DFT results

When a Ge3≡Ge• dangling bond near the GeO₂/Ge(001) interface (0.9 Å into the Ge from interface 1, total charge 0, reaction: Ge-H + NH3 → Ge-NH2 + H2) is calculated with r2SCAN (remark: one path at one site in one model; a route with other bond changes is lower; an end point may not be fully relaxed; not checked against measurements), the energy of the transition state relative to the neutral passivated site alone and NH3 in the gas is 2.24 eV. We ran r2SCAN on a Si3≡Si• dangling bond near the HfO₂/Si(001) interface (0.7 Å into the Si from interface 2, the lower (001) face of Si against HfO2, total charge 0, reaction: Si-H + NH3 → Si-NH2 + H2) (remark: one path at one site in one model; an end point may not be fully relaxed; more than one step, with one saddle converged; not checked against measurements) and found that its energy of the transition state relative to the neutral passivated site alone and NH3 in the gas is 0.56 eV.